Calculated properties

crystal, theory, remark, result
a-Sb24S76 (at.%), r²SCAN+rVV10, -, average coordination number 2.260; energy of formation ΔEf -0.092 eV/atom
a-H11N39Si50 (2.552 g/cm3), r²SCAN+rVV10, a learned potential made the glass, average coordination number 3.542
amorphous Sb17Se73S10, r²SCAN+rVV10, -, average coordination number 2.190; energy of formation ΔEf -0.021 eV/atom
a-Sb20Se80, r²SCAN+rVV10, -, average coordination number 2.260; energy of formation ΔEf -0.040 eV/atom
a-As21Sb16Te13Se50 (at.%), r²SCAN+rVV10, -, average coordination number 2.405
amorphous Sb37S35Se28, r²SCAN+rVV10, -, average coordination number 2.430